First-principles data

With a collision-limit estimate on r2SCAN-D4//PBE0-D3(BJ), we obtain for the gas-phase reaction [Sr(OMe)2]2 → 2 Sr(OMe)2 (remark: not checked against measurements) a log10 of an upper bound on the high-pressure rate constant in s⁻¹ at 300 °C of -1.6 and a log10 of an upper bound on the high-pressure rate constant in s⁻¹ at 400 °C of 1.6. With a collision-limit estimate on ωB97M(2)//PBE0-D3(BJ), we obtain for the gas-phase reaction HfCpCl3 → HfCpCl2 + Cl (remark: not checked against measurements) a log10 of an upper bound on the high-pressure rate constant in s⁻¹ at 200 °C of -37.1, a log10 of an upper bound on the high-pressure rate constant in s⁻¹ at 300 °C of -27.8 and a log10 of an upper bound on the high-pressure rate constant in s⁻¹ at 400 °C of -21.2. With a collision-limit estimate on CCSD(T)//PBE0-D3(BJ), we obtain for the gas-phase reaction [ZnMeI]2 → 2 ZnMeI (remark: not checked against measurements) a log10 of an upper bound on the high-pressure rate constant in s⁻¹ at 200 °C of 10.7, a log10 of an upper bound on the high-pressure rate constant in s⁻¹ at 300 °C of 11.8 and a log10 of an upper bound on the high-pressure rate constant in s⁻¹ at 400 °C of 12.6. With a collision-limit estimate on PBE0-D3(BJ), we obtain for the gas-phase reaction AlMe2(tBu) → AlMe2 + tBu (remark: not checked against measurements) a log10 of an upper bound on the high-pressure rate constant in s⁻¹ at 400 °C of -1.4. With a collision-limit estimate on PBE0-D3(BJ), we obtain for the gas-phase reaction W(O)Me4 → W(O)Me3 + Me (remark: not checked against measurements) a log10 of an upper bound on the high-pressure rate constant in s⁻¹ at 200 °C of -1.1, a log10 of an upper bound on the high-pressure rate constant in s⁻¹ at 300 °C of 2.4 and a log10 of an upper bound on the high-pressure rate constant in s⁻¹ at 400 °C of 4.8. Calculations on the gas-phase reaction WOCl4(NH3) → WOCl4 + NH3 with a collision-limit estimate on ωB97M(2)//PBE0-D3(BJ) (remark: not checked against measurements) yield a log10 of an upper bound on the high-pressure rate constant in s⁻¹ at 200 °C of 6.4, a log10 of an upper bound on the high-pressure rate constant in s⁻¹ at 300 °C of 8.2 and a log10 of an upper bound on the high-pressure rate constant in s⁻¹ at 400 °C of 9.5. With a collision-limit estimate on ωB97M-V//PBE0-D3(BJ), we obtain for the gas-phase reaction Zr(OMe)3(OiPr) → Zr(OMe)2(OiPr) + OMe (remark: not checked against measurements) a log10 of an upper bound on the high-pressure rate constant in s⁻¹ at 200 °C of -32.1.